First-principles data

| Compound | Space group | Case | Method | Remark | Result |
|---|---|---|---|---|---|
| monoclinic hafnium(IV) oxide | P2_1/c | substitutional Sc impurity at the Hf site complexed with a missing O atom, O site with Hf coordination number 4 and average bond distance 2.20 Å, supercell moment 1 μB for charge 0, 0 μB for charge -1, metastable atomic arrangement for charge 0 | HSE | - | ε(0/1−) − Ev 4.00 eV; Ec − ε(0/1−) 1.72 eV |
| oxidation of a model Si(100) site by ClO⁻ in water (Si-Si bond of SiH(OH)-Si, edge of a Si10 cage with H caps) | - | extra explicit H2O: 3, etchant: 1 mol/L, reaction type: multistep oxidation | ωB97M-V/C-PCM//B3LYP-D4 | this method missed its lab check; the change with temperature is unreliable; only the oxidant's O transfer was searched, and its Cl transfer may be much faster | log10(k_Eyring/s⁻¹) per bond at 80 °C with 1 mol/L etchant 5.8 |
| 2H-moly disulfide | - | substitutional Cl impurity at the S site complexed with a substitutional O impurity at the S site, 2H polytype, at the measured lattice, charge +1, C3v symmetry, local vibrational mode: the highest of 3 | r²SCAN | - | fractional contribution of the defect's oxygen atom to the kinetic energy of the mode 0.80; fraction of the mode's kinetic energy on a Mo atom 2.05 Å from the defect's O atom (largest fraction among 3 such atoms) 0.04; 2nd largest fractional contribution to the mode kinetic energy among the 3 Mo neighbours 2.05 Å away from the O of the defect 0.04; fraction of the mode's kinetic energy on a Mo atom 2.05 Å from the defect's O atom (3rd largest fraction among 3 such atoms) 0.04; kinetic energy fraction of the mode localized on a Cl atom near the defect 0.02; vibration angle of the defect's O atom with respect to the c-axis 0 ° |
| one extra Sc atom in porous carbon-doped silicon oxide (SiCOH) with two methyl groups for each three Si | - | in charge state +1, mean value across supercells | r²SCAN | not checked against measurements; the glass is a bond-switching model; a lower path may be missing; a saddle is unconfirmed | barrier to diffuse 10 Å from its lowest-energy site 3.07 eV |
| hydrogen interstitial (H_i) in a-InGaZnO4 quenched at a rate of 3 K/ps | - | S2 (168-atom structural model) | HSE06 (relaxed in HSE06) + transition-state theory with r²SCAN prefactors | a learned potential made the glass; the activation energy is too high, to judge by measurements | log10 diffusion coefficient (cm²/s) of the defect with charge +1 at T = 100 °C -17.9; log10 diffusion coefficient (cm²/s) of the defect with charge +1 at T = 200 °C -14.4 |
| zinc monoselenide | F-43m | nitrogen on the selenium sublattice at the Se-core 30° Shockley partial dislocation, b = (1/6)⟨112⟩, line along ⟨110⟩, gliding on (111), most stable core structure found, 16.0 Å of dislocation line per defect | r²SCAN | not checked against measurements; includes the potential of a charged line, which depends on the cell | +1/-1 charge-state transition energy at the dislocation core, referenced to the bulk valence band edge 0.97 eV |
| MFM capacitor of tetragonal (P4mm) PbZr0.5Ti0.5O3 (001) with its TiN(001) top and bottom electrodes shorted | - | 16 cation planes thick, ending in (Zr,Ti)O2 below and PbO above, ordered alloy, rock-salt TiN strained to fit the film, abrupt single-domain model | LDA on r²SCAN+rVV10 geometries | not checked against measurements; the electrode is strained by up to 5.5%; sensitive to spin; a band edge may be pinned at the Fermi level; carriers spilled into the film in r2SCAN+rVV10, so barriers and fields reflect a pinned band edge, not the interface; electrons in the film probably pin an interface's barrier; such voltages were far off in lab checks, mostly with the wrong sign | (φn^top − φn^bottom)/e at zero displacement field 0.16 V |
| cubic BAs | F-43m | C on As's site next to Si on B's site, in its lowest form at each charge | HSE | not checked against measurements | lowest eigenvalue of the elastic dipole tensor in charge state 0 (positive for lattice expansion) -4.9 eV; median of the three elastic dipole tensor eigenvalues for the defect with charge 0 (positive when the crystal tends to expand) -4.9 eV; largest eigenvalue of the defect force-dipole tensor at charge 0 (positive when the defect expands the lattice) -3.4 eV |
| reaction AlH3(N(CH3)3)* → AlH2(N(CH3)3)* + H* on Al/Ir-terminated IrAl(110) precovered with 3.9 Al per nm² | - | periodic surface cell of 1.02 square nanometres | optB88-vdW//rev-vdW-DF2 | the same calculation in rev-vdW-DF2 missed its lab check on clean surfaces' barriers; the barrier may be far too high, as the path may not begin at the reactant's lowest pose; the saddle has no imaginary mode on a rigid slab; an earlier saddle may be higher | transition-state energy relative to the gas-phase reactant -1.68 eV; transition-state destabilisation relative to the clean surface, both energies referenced to the gas (positive = less stable) 1.63 eV |
| Si-Si bond rupture of SiH(OH)-Si under attack by HF (with H3O⁺) in aqueous solution, on an edge of a ten-atom cage of silicon with H caps, as on a (100) face (cluster model) | - | associative mechanism, 3 additional explicit waters, preformed etchant complex at 1 mol/L | PBE0-D3(BJ)/SMD//B3LYP-D4 | this method missed its lab check | activation free energy at 25 °C (largest rise from the reactants or any earlier minimum) 102.7 kJ mol⁻¹; log10 of the Eyring rate constant per bond (s⁻¹) at 25 °C and 1 M preassociated etchant -5.2 |
| Si2Cl6 on Si-terminated tetragonal MoSi2(112) in the presence of preadsorbed bromine (4.8 × 10¹⁴ atoms/cm²) | - | periodic surface cell of 1.24 square nanometres | rev-vdW-DF2 | this method missed its lab check on clean surfaces | binding energy to the surface (negative if bound) -0.38 eV; change in adsorbate binding energy from the clean surface (positive = weakened, negative = strengthened) 0.20 eV |
| amorphous gallium-zinc oxide (1:5 Ga:Zn) | - | O atom (bonded to 1 Ga and 3 Zn; 2.80 Å from the defect) at an O vacancy (charge 0; the missing O was bonded to 1 Ga and 2 Zn; nearest metals Zn at 1.6 Å, Zn at 1.6 Å, Ga at 2.4 Å, Zn at 2.7 Å and Zn at 2.8 Å) | HSE06 on r²SCAN geometries | such values missed their lab check; a learned potential made the glass | ¹⁷O C_Q -2.93 MHz |
| Bi1 Sb1 Te3 | P2/m | Pd interstitial, ordered structure, atoms exchanged with the bulk elements | rev-vdW-DF2 with HSE06 band edges | an unsure finite-size correction; a lower state may be missing; not checked against measurements | energy of defect formation with the Fermi level at the gap centre 0.17 eV; stable charge state q at midgap EF 0.00 e |
| α-cristobalite SiO2(101) with 4.9 single silanols per nm² | - | reaction O-SiHCl2* + OH → O-SiCl2* + H2O (hydrogen abstraction by a radical; following O-H* + SiHCl3 → O-SiHCl2* + HCl; the grafted Si is bonded to one O of the surface), 1.63 nm² cell | r²SCAN+rVV10 | not checked against measurements | final-state energy with the by-product desorbed, referenced to the isolated reactants -1.20 eV; reaction energy from isolated reactants to adsorbed products (before desorption) -1.63 eV; energy of desorption of the volatile reaction product 0.43 eV |
| ordered Hf0.5Zr0.5O2 | Pc | N interstitial, spin magnetic moments of 0 and 1 μB in charge states +3 and +2, respectively, metastable in charge state +3 | r²SCAN | this method missed its lab check | ε(3+/2+) − Ev 0.42 eV; Ec − ε(3+/2+) 4.05 eV |
| P21/c monoclinic Hf0.5Zr0.5O2 with cation-site Gd (12.5%) and anion-site F (6.25%) | - | fully relaxed Hf14Zr14Gd4O60F4 supercell, one special quasi-random structure | GGA-PBEsol | not checked against measurements | total energy relative to the ferroelectric orthorhombic phase (Pca21) -45.0 meV per formula unit |
| aqueous half-reaction [WO2Cl2(OH)2]²⁻ + e⁻ ⇌ [WO3Cl2]³⁻ + H2O | - | - | PBE0-D3(BJ)/SMD//B3LYP-D4 with 12 explicit outer waters | the method's mean absolute error on like measurements is 0.19 V; a species may have a lower form | standard electrode potential relative to the standard hydrogen electrode (SHE) -1.57 V |
| prereaction complex for gas-phase formation of Ni(NH2)2Cl2 from NiCl2 and N2H4 by oxidative addition (OA) | - | spin triplet | PW6B95-D3(BJ)//ωB97X-D3(BJ) | not checked against measurements | H − H(separated reactants) at 298 K -125.4 kJ mol⁻¹ |
| Mo at the Σ9 symmetric tilt grain boundary with [1-10] tilt axis and (114) habit plane in fcc Rh | - | replacing Rh at the most compressed boundary site, coverage of one solute atom per 1.23 nm² | r²SCAN | this method missed its lab check | E_seg vs. substitutional solute in bulk Rh (E_seg < 0: segregation favored) 0.18 eV |
| cubic gallium monophosphide | - | substitutional Te impurity at the P site complexed with a missing Ga atom, charge +1, spin 3/2, about C3v symmetry, nucleus: Te with 3 Ga at 2.68 Å, part of the defect, 3.52 Å from the atom with the most spin | HSE | the ground state is unsure | net unpaired spin inside the atomic Voronoi polyhedron 0.154 electrons; spin-up minus spin-down s occupation in the atom's PAW sphere 0.028 electrons; integrated p spin density inside the atomic PAW sphere 0.107 electrons; d-projected spin magnetization within the atom's PAW sphere 0.008 electrons |
| gallium monoarsenide | F-43m | Ga substituting for As at the As-core Lomer edge dislocation, Burgers vector 1/2⟨110⟩, line along ⟨110⟩, glide plane (001), core structure: 5/7 ring, one defect per 16.0 Å of line | r²SCAN | this method missed its lab check in Si; may be much too strong, as the cell's other dislocations add to the shear; the clean dislocation would itself be charged; includes the potential of a charged line, which depends on the cell; the crystal between the cell's cores is strongly sheared | binding energy to the dislocation, positive if they attract, Fermi level 47% of the way up the gap, charge -2 at the core and -1 in the bulk 1.43 eV |
| transition state for diffusion of B into the Ni-terminated δ-Ni2Si(100) surface | - | b < a < c setting, 1.9 B/nm², between the most stable site within 2.15 Å of the surface and that 2.15–4.3 Å deep | rev-vdW-DF2 | a whole plane shifted sideways, so it may depend on the slab's size | maximum host-atom displacement Δr_max 1.14 Å; elastic energy of the host crystal 1.68 eV |
| a-InGaZnO (In:Ga:Zn = 3:2:1) | - | O atom (neighbours Ga at 1.83 Å (which has 4 O), Zn at 2.13 Å (6 O), In at 2.23 Å (5 O), In at 2.29 Å (6 O)), pristine structure from quench run 5, 1 eV line broadening, absolute energy scale set by the measured peak of ZnO | r²SCAN with half a core hole | not checked against measurements; a learned potential made the glass | cross section at the 1st of 2 maxima in the O K-edge NEXAFS spectrum 1.05 Mb; X-ray absorption cross-section σ at the 2nd of 2 O K-edge peaks 1.12 Mb |
| decomposition of adsorbed Mo(CH2CHCH2)4 to adsorbed Mo(CH2CHCH2)3 and CH2CHCH2 over the molybdenum (110) surface with 2.9 preadsorbed CH2CHCH2 per square nanometer | - | periodic surface cell of 1.75 square nanometres | optB88-vdW//rev-vdW-DF2 | the same calculation in rev-vdW-DF2 missed its lab check on clean surfaces' barriers; the layer rearranges into a higher form than its reference, and a lower one may exist; the search may have missed a lower arrangement of the layer; any barrier to entering the layer is left out; no saddle, and the path may rise further | highest energy on the proposed pathway, relative to the vapour-phase reactant -0.77 eV |